First-principles data

Formula, Space group, Case, Theory, Remark, Result
orthorhombic ZnGeO3, Pnma, -, GW (G₀W₀@r²SCAN), -, theoretical band gap 4.19 eV
tetragonal TaNbMoMn, P4mm, "(1 1 0) surface plane, t_film = 6.6 Å", HISS, "doubtful: the cells may be in different spin or electronic states, so their differences needn't come from the stated change", magnetic moment per atom 0.64 μ_B/atom
tetragonal TiMoVO6, P42nm, -, HISS, -, theoretical band gap 0.00 eV
tetragonal MgAuZn2, I4/mmm, "(1 0 0) surface plane, t_film = 4.0 Å", DFT (r2SCAN), -, mean nearest-neighbour (NN) spacing 2.657 Å; geometric slab thickness excluding atomic radii 2.853 Å; minimum interatomic distance 2.625 Å
monoclinic UOs2Si2, C2/m, -, DFT (LDA), -, D(E) averaged from about 0.4 eV below to about 0.4 eV above E_F 1.386 states/eV per atom; maximum spin magnetic moment on a single atom 1.168 μ_B
tetragonal NbSiSe, P4/nmm, -, DFT (r2SCAN), doubtful: it includes the strain energy of another functional's geometry, heat of formation -0.75 eV atom⁻¹
orthorhombic LaPt3Al2, Cmcm, "(1 1 0) surface plane, t_film = 12.7 Å", DFT (r2SCAN), -, D(E) averaged from about 0.2 eV below to about 0.2 eV above E_F 0.491 states/eV per atom
Pt6Ge3Si, Amm2, -, BEEF-vdW, doubtful: it includes the strain energy of another functional's geometry, heat of formation -0.42 eV atom⁻¹
orthorhombic NbRhPt3, Cmcm, -, DFT (PBEsol), -, D(E) averaged from about 0.2 eV below to about 0.2 eV above E_F 0.806 states/eV per atom; arithmetic mean of the Voigt and Reuss shear moduli 118.9 GPa; Hill-averaged Young's modulus 312.6 GPa; ν_H 0.314; longitudinal sound velocity v_l (polycrystalline) 5.039 km s⁻¹; S-wave velocity of the polycrystalline material 2.623 km s⁻¹
orthorhombic LiAgCuTaTe4, P222, -, DFT (PBEsol), -, effective mass of electrons 0.92 m_e
trigonal In3SeF7, P3m1, -, DFT (LDA), -, single-crystal elastic constant C33 18.48 GPa; single-crystal elastic constant C44 2.29 GPa; ν_H 0.298
Si6C5Ge, C222, "neutral Si vacancy (3-fold site), 48-atom cell", DFT (PBEsol), doubtful: the cell isn't fully relaxed, theoretical maximum gap around the Fermi energy 0.405 eV; theoretical energy gap between occupied and unoccupied states 0.405 eV